DFT results

| formula | symmetry | system | theory | remark | result |
|---|---|---|---|---|---|
| NiPtGeSi | Pmn2_1, orthorhombic | - | SevenNet-l3i5 (machine-learned potential) | - | frequency of the lowest Γ-point optical mode (negative values denote imaginary frequencies) 61.13 cm-1 |
| ScInAlN3 | P3m1 | +2% biaxial strain in the (0001) plane | GGA-PBEsol | - | lattice parameter a 3.184 Å; cell length c 7.543 Å; mass per unit volume 5.735 g/cm3; mean nearest-neighbour (NN) spacing 2.195 Å; distance from scandium to the closest atom in its first coordination shell 2.227 Å; longest Sc–X distance (X = first-shell neighbor) 2.237 Å |
| As2Se3 | - | nanosheet, +2.4% in-plane biaxial strain | r²SCAN | doubtful: it relaxed to a cell whose proportions differ from the given one's by over 8% | calculated VBM–CBM gap 2.2 eV |
| 1T-TiSe2 | - | under an applied pressure of 1.5 GPa | PBE+D3(BJ) | - | dilatation ΔV/V -3.092 % |